Na<sub>3</sub>PoF (Pm-3m, #221), neutral fluorine-site vacancy, 40-atom supercell, referenced to the pure elements / DFT (r2SCAN) / E<sub>form</sub> 6.38 eV
In<sub>6</sub>Ir<sub>4</sub>Ba, (001)-oriented slab, about 10 Å thick, orientation given in the ordered crystal's axes, with aluminum in place of the outermost indium / optB88-vdW / N(E) within ~0.2 eV of E<sub>F</sub> 0.675 states/eV per atom
Bi<sub>3</sub>SeS<sub>3</sub> (P2<sub>1</sub>/m, #11), tellurium substitutional on selenium, 1 in every 4 substituted / DFT-PBEsol / N(E) within ~0.4 eV of E<sub>F</sub> 0.257 states/eV per atom
Pd3PtNi6 (Pm) / hybrid DFT (HSE06) (remark: doubtful: it includes the strain energy of another functional's geometry) / enthalpy of mixing ΔH<sub>mix</sub> from the Pm end members Pt<sub>2</sub>Ni<sub>3</sub> and Pd<sub>2</sub>Ni<sub>3</sub> 2.701 meV/atom
NiCoSi<sub>2</sub>(001) surface (P2<sub>1</sub>, #4), 8.8 Å thin film / DFT-PBEsol / N(E) within ~0.2 eV of E<sub>F</sub> 0.496 states/eV per atom
LaYAgAl (P4mm), In substituting for Al, 1 in 8 / DFT (r2SCAN) / N(E) within ~0.4 eV of E<sub>F</sub> 0.670 states/eV per atom
LaY4 (R-3m) / DFT-PBEsol / B<sub>0</sub> 39 GPa
FeLaSr<sub>2</sub>O<sub>6</sub> (Fm-3m, #225) / hybrid DFT (HSE06) (remark: not the ground state; doubtful: two programs disagree under PBEsol) / elastic constant C<sub>44</sub> -14.78 GPa
Bi<sub>2</sub>RuNaO<sub>6</sub> (R3, #146), sulfur substitutional on oxygen (3-fold site), 1 in every 18 substituted / hybrid DFT (HSE06) / N(E) within ~0.4 eV of E<sub>F</sub> 0.290 states/eV per atom
Ca<sub>3</sub>BaSe<sub>4</sub>(110) surface (P4/mmm, #123), 12.2 Å thin film / hybrid DFT (HSE06) / valence band maximum below the vacuum level 4.90 eV
CuNaKRbF<sub>6</sub> (F-43m, #216) / vdW-DF2 / average volume per atom 15.1 Å³/atom
Lu<sub>4</sub>S<sub>3</sub>O<sub>4</sub> (Amm2, #38) / DFT (r2SCAN) / formation enthalpy -3.13 eV per atom